Calculated properties

formula & symmetry & theory & atomic volume [Å^3/atom] \\
\hline
Mg2Ru5Sn3 & P4/mmm & DFT (r2SCAN) & 15.9 \\